First-principles data

Formula	Space group	Method	E_f [eV per atom]
Ga6PAs5	Cm, monoclinic	DFT (r2SCAN)	-0.47